Simulation summary

Mg on Ga's site with added H near the interface of Si3N4 on the polar faces of GaN (at a depth of 0.9 Å in GaN, measured from interface 1 between its Ga face (0001) and Si3N4) was studied in HSE06 (remark: one site in one model; shallow levels aren't counted; its depth differs with its charge), where its stable charge state across the GaN band gap equals 0.00 e.

the Ga_Al defect near the Al2O3-on-GaN(0001) interface (N-face (000-1) GaN/a-Al2O3 interface 2, site 3.1 Å into the Al2O3, bonded to 4 O) was studied in HISS (remark: one site in one model; shallow levels aren't counted), where its stable charge state across the GaN band gap equals 0.00 e.